| compound | system | functional | remark | result |
|---|---|---|---|---|
| bare Pt(111) | one impact of a neutral 6.8 eV Xe atom, incident at 30° from the normal, on a line that passes 1.73 Å from Pt at the top and 1.21 Å from Pt at the top, slab at 0 K, depths below the host's highest atom, negative above it | r2SCAN molecular dynamics | one trajectory, not a mean | distance from the projectile to its nearest atom (at 1.3 fs) 4.47 Å; distance from the projectile to its nearest atom (at 24 fs) 3.91 Å; distance from the projectile to its nearest atom (at 44.4 fs) 3.46 Å; distance from the projectile to its nearest atom (at 65 fs) 2.95 Å; distance from the projectile to its nearest atom (at 86.6 fs) 2.48 Å; distance from the projectile to its nearest atom (at 113.4 fs) 2.22 Å |
| adsorbate-free W(100) | one impact of a neutral 15 eV He atom, incident along the normal, on a line that passes 0.19 Å from W 1.5 Å below the top and 0.21 Å from W 4.7 Å below the top, slab at 0 K, depths below the host's highest atom, negative above it | r2SCAN molecular dynamics | one trajectory, not a mean | distance from the projectile to its nearest atom (at 14.7 fs) 1.14 Å; distance from the projectile to its nearest atom (at 18.3 fs) 1.77 Å; distance from the projectile to its nearest atom (at 23.8 fs) 1.98 Å; distance from the projectile to its nearest atom (at 26.4 fs) 2.30 Å; distance from the projectile to its nearest atom (at 28.9 fs) 2.75 Å; distance from the projectile to its nearest atom (at 33.9 fs) 3.82 Å |
| Cl/Si(100)-(2×1) (two Cl per dimer, one on each atom) | one impact of a neutral 25 eV Ar atom, incident along the normal, on a line that passes 1.91 Å from Si 1.2 Å below the top and 0.14 Å from Si 2.5 Å below the top, slab at 0 K, depths below the host's highest atom, negative above it | r2SCAN molecular dynamics | one trajectory, not a mean | distance from the projectile to its nearest atom (at 37.3 fs) 2.72 Å; distance from the projectile to its nearest atom (at 43.4 fs) 2.35 Å; distance from the projectile to its nearest atom (at 57.3 fs) 1.61 Å; distance from the projectile to its nearest atom (at 103.3 fs) 2.89 Å; distance from the projectile to its nearest atom (at 269.2 fs) 2.61 Å; distance from the projectile to its nearest atom (at 389.2 fs) 3.16 Å |